Calculated properties

Compound; Symmetry; Functional; Result
CsPoF₆; R-3m, no. 166; HSE; "sizes of the largest moments within atomic spheres (F) 0.14 μB; sizes of the largest moments within atomic spheres (Po) 0.11 μB"
Zn₃AgMg₂; Fmmm, no. 69; r²SCAN; "interband ε2 (0.5 eV) 120; interband ε2 (0.75 eV) 71; interband ε2 (1 eV) 38; interband ε2 (1.25 eV) 21; interband ε2 (1.5 eV) 16; interband ε2 (2 eV) 28"
Rh₃LaC; Pm-3m, no. 221; r²SCAN; "unscreened plasma energy of free electrons 3.00 eV; lowest plasmon 7.50 eV; sunlight absorbed by an opaque piece 50 %; daylight through a 10 nm film 19 %; mean interband ε2 from 800 to 2500 nm 21"
ZnRh₉V₂; P4/mmm, no. 123; r²SCAN; volume 14 Å³/atom